Simulation summary

- Mo2Zn2C (P-3m1): r2SCAN+rVV10 net magnetic moment μ 0.00 μ_B/atom
- Ba3(O2)4 (P21/m): r2SCAN (remark: the magnetic order is undecided) net magnetic moment μ 0.18 μ_B/atom
- VO2F (P21/c): r2SCAN+U+rVV10 net magnetic moment μ 0.00 μ_B/atom
- V6CN (P1): r2SCAN net magnetic moment μ 0.00 μ_B/atom